Simulation summary

rev-vdW-DF2//r²SCAN+rVV10 run on fluorinated rutile SnO2(110), with 9.3 F per nm², reaction Sn(dmae)3* + F* → Sn vacancy + SnF(dmae)3(g) (dmae = 2-dimethylaminoethoxide) at a top Sn atom (originally bonded to 5 O and 1 F), 1.29 nm² cell (remark: not checked against measurements; a state may be metastable; crowded by its periodic images; sensitive to the slab's thickness) finished: etch product desorption energy = 3.41 eV
ωB97M-V//r²SCAN+rVV10 run on CoCl2(10-14) with one added CoCl2 unit, reaction Co(DME)* + 2 Cl* → CoCl2(DME)(g) (DME = 1,2-dimethoxyethane) at the added Co atom (originally bonded to 4 Cl), surface area of 1.49 nm² per cell (remark: not checked against measurements) finished: etch product desorption energy = 1.88 eV
ωB97M-V//r²SCAN+rVV10 run on pristine hexagonal La2O3(0001), reaction LaCl3(NH3)* + 3 H* (on O) → La vacancy holding 3 H + LaCl3(NH3)(g) at a top La atom (originally bonded to 6 O), surface area of 1.20 nm² per cell (remark: not checked against measurements; a state may be metastable; the last uptake includes an O atom's return to its site) finished: etch product desorption energy = 4.84 eV
r²SCAN+rVV10 run on CuCl(110) surface, reaction Cu(SMe2)2* + Cl* → Cu vacancy + CuCl(SMe2)2(g) at a top Cu atom (originally bonded to 3 Cl), surface area of 1.60 nm² per cell (remark: not checked against measurements; the whole slab distorted, so it may not be the real surface) finished: etch product desorption energy = 2.33 eV
RPBE//r²SCAN+rVV10 run on HfF4(-111) surface, reaction HfCl4* → Hf vacancy + HfCl4(g) at a top Hf atom (originally bonded to 6 F), surface area of 1.78 nm² per cell (remark: not checked against measurements; a state may be metastable) finished: etch product desorption energy = -0.17 eV
ωB97M-V//r²SCAN+rVV10 run on fluorinated α-Al2O3(0001) with 10.2×10¹⁴ F/cm², reaction Al(CH3COO)* + 2 F* → Al vacancy + AlF2(CH3COO)(g) at a top Al atom (originally bonded to 3 F and 3 O), rebuilt surface structure, A_cell = 1.37 nm² (remark: not checked against measurements; the surface has many rebuilt forms, and lower ones may exist) finished: etch product desorption energy = 5.56 eV
rev-vdW-DF2//r²SCAN+rVV10 run on α-AlF3(01-12) with one added AlF3 unit, reaction Al(tfac)3* → Al(tfac)3(g) (tfac = trifluoroacetylacetonate) at the added Al atom (originally bonded to 5 F), 1.92 nm² cell (remark: not checked against measurements; a state may be metastable) finished: etch product desorption energy = 2.99 eV
HSE06-D3(BJ)//r²SCAN+rVV10 run on fluorinated monoclinic HfO2(-111), with 18.3 F per nm², reaction Hf(NMe2)2* + 2 F* → Hf vacancy + HfF2(NMe2)2(g) at a top Hf atom (originally bonded to 6 F; already out on the surface, 6.3 Å from its lattice site), in a rebuilt form of the surface, 1.31 nm² cell (remark: not checked against measurements; includes a rearrangement of the surface; the surface has many rebuilt forms, and lower ones may exist; the surface is metastable, as it has a lower form) finished: etch product desorption energy = 2.86 eV